formula  system  method  remark  initial-state Y 3d binding-energy shift from the perfect crystal (one atom 2.9 Å from the defect's centre) [eV]  initial-state Y 3d binding-energy shift from the perfect crystal (one atom 3.3 Å from the defect's centre) [eV]  initial-state Y 3d binding-energy shift from the perfect crystal (one atom 3.8 Å from the defect's centre) [eV]  initial-state Y 3d binding-energy shift from the perfect crystal (one atom 4.1 Å from the defect's centre) [eV]  initial-state Y 3d binding-energy shift from the perfect crystal (one atom 4.4 Å from the defect's centre) [eV]
cubic Y2O3  Si replacing Y neighboring Zr replacing Y, charge -2, on the Y site with 6 O at 2.25 to 2.33 Å and the Y site with 6 O at 2.28 Å  DFT-r2SCAN  such values missed their lab check, which had only other elements  -0.24  -0.62  -0.66  -0.89  -0.58